DFT results

Compound; Case; Theory; Remark; C_Q(¹⁷O) [MHz]
low-density a-InGaZnO4 (ρ = 4.75 g/cm³); "O atom (bonded to 1 In, 1 Ga and 2 Zn; 3.48 Å from the defect) at an O vacancy (charge +2; the missing O was bonded to 2 Ga and 1 Zn; nearest metals Ga at 2.5 Å, Ga at 2.9 Å, Zn at 3.0 Å, Ga at 3.6 Å and In at 3.8 Å)"; HSE06 on r2SCAN geometries; "such values missed their lab check; a learned potential made the glass"; 3.44